First-principles data

4H-SiC (P63mc), interstitial N, 4H polytype, charge -1
functional: r2SCAN meta-GGA
remark: such values missed their lab check
initial-state C 1s binding-energy shift from the perfect crystal (one atom 3.3 Å from the defect's centre): -0.24 eV
initial-state C 1s binding-energy shift from the perfect crystal (one atom 3.8 Å from the defect's centre, the lower in value of 2 sorts there): -0.67 eV
initial-state C 1s binding-energy shift from the perfect crystal (one atom 3.8 Å from the defect's centre, the higher in value of 2 sorts there): -0.61 eV